According to DFT-PBEsol, ZrGeSi2O8 (#6) has a mh* (harmonic average over directions) of 1.676 m0.

At the DFT-r2SCAN level, YAgTeSe (P2/m) shows a mh* (harmonic average over directions) of 0.255 m0.

According to WC, the hafnium iron platinum silicide HfFePtSi2 (#119) has a N(E) within ~0.2 eV of EF of 0.451 states/eV per atom.

According to HSE03, Ti3Pd5 (P4/mmm) has a calculated E_gap of 0.0 eV.

According to r2SCAN+D3(BJ), HfZrNbSe6 (R3) has a formation enthalpy of -1.3 eV/atom.

According to PET-OMat-S (machine-learned potential), HfTi2Cu (P4/mmm) has a formation enthalpy of 0.0 eV/atom.

At the DFT-PBEsol level, In2NBi (#129) shows a mass density of 8.737 g cm⁻³, a ⟨dNN⟩ of 2.456 Å, a lattice parameter a of 4.438 Å, a lattice parameter c of 8.734 Å and an average In-site bond length (first coordination sphere) of 2.281 Å.

At the rSCAN level, LiBSe2 (#122) (uniaxial [001] strain of -1%) shows an average volume per atom of 18 A^3/atom.